{"compound": "CsNdS2", "space_group": "No. 194", "system": "biaxially strained by -1.5% in the (0001) plane", "method": "DFT (PBEsol)", "relative change in the (0001) interplanar spacing [%]": 0.988}
{"compound": "Zr3SSeTe4", "space_group": "No. 156", "system": "biaxially strained by +1% in the (0001) plane", "method": "r²SCAN+rVV10", "relative change in the (0001) interplanar spacing [%]": -0.618}
{"compound": "ordered Ga0.6Al0.4P0.4Sb0.6", "space_group": "No. 160", "system": "biaxially strained by +1% in the (0001) plane", "method": "hybrid DFT (HSE06)", "relative change in the (0001) interplanar spacing [%]": -0.446}
{"compound": "Ga2Al2N3P", "space_group": "No. 156", "system": "biaxially strained by -0.8% in the (0001) plane", "method": "DFT (r2SCAN)", "relative change in the (0001) interplanar spacing [%]": 0.445}
{"compound": "ordered Sn0.4Ge0.2Si0.4", "space_group": "No. 166", "system": "biaxially strained by -1.6% in the (0001) plane", "method": "DFT (r2SCAN)", "relative change in the (0001) interplanar spacing [%]": 0.758}
{"compound": "NaAg2InCl6", "space_group": "No. 146", "system": "biaxially strained by -1.5% in the (0001) plane", "method": "DFT (r2SCAN)", "relative change in the (0001) interplanar spacing [%]": 2.007}
{"compound": "ordered In0.25Al0.75N", "space_group": "No. 156", "system": "biaxially strained by +2.4% in the (0001) plane", "method": "DFT (r2SCAN)", "relative change in the (0001) interplanar spacing [%]": -1.380}
{"compound": "ordered Si0.5Ge0.125Sn0.375", "space_group": "No. 160", "system": "biaxially strained by -1% in the (0001) plane", "method": "DFT (r2SCAN)", "relative change in the (0001) interplanar spacing [%]": 0.483}
{"compound": "NiAs-type SnCu", "space_group": "No. 194", "system": "biaxially strained by -1% in the (0001) plane", "method": "DFT (r2SCAN)", "relative change in the (0001) interplanar spacing [%]": 0.776}
{"compound": "Al6N5P", "space_group": "P31m", "system": "-2.4% biaxial strain in the (0001) plane", "method": "DFT (r2SCAN)", "relative change in the (0001) interplanar spacing [%]": 1.268}
{"compound": "Sr2CaO3", "space_group": "No. 164", "system": "biaxially strained by -1% in the (0001) plane", "method": "DFT (r2SCAN)", "relative change in the (0001) interplanar spacing [%]": 0.638}
{"compound": "Zn4InGaO7", "space_group": "No. 194", "system": "biaxially strained by -1.2% in the (0001) plane", "method": "DFT (r2SCAN)", "relative change in the (0001) interplanar spacing [%]": 1.045}
{"compound": "MgHg6Se5Te2", "space_group": "R3m", "system": "-0.8% biaxial strain in the (0001) plane", "method": "DFT (r2SCAN)", "relative change in the (0001) interplanar spacing [%]": 0.709}
{"compound": "ordered Cs0.5Rb0.5LaO2", "space_group": "No. 187", "system": "biaxially strained by +3% in the (0001) plane", "method": "DFT (r2SCAN)", "relative change in the (0001) interplanar spacing [%]": -1.739}
{"compound": "NaGeSb", "space_group": "No. 186", "system": "biaxially strained by +1% in the (0001) plane", "method": "DFT (r2SCAN)", "relative change in the (0001) interplanar spacing [%]": -0.731}
{"compound": "Mg2STe", "space_group": "P3m1", "system": "+1.5% biaxial strain in the (0001) plane", "method": "DFT (r2SCAN)", "relative change in the (0001) interplanar spacing [%]": -1.276}